Simulation summary

rev-vdW-DF2 run on α-cristobalite SiO2(101) with 4.9 single silanols per nm², band of the antisymmetric deformation of CH3 bonded to Si (6 modes per cell) at the reacting site before the step O-SiMe3* + AlMe3 → O-AlMe2* + SiMe4 (earlier: SiMe3(NMe2) binds at O-H and loses NMe2 as HNMe2), 1.6 nm² cell (remark: such values missed their lab check in r2SCAN+rVV10) finished: harmonic band position averaged over modes with intensities as weights = 1414 1/cm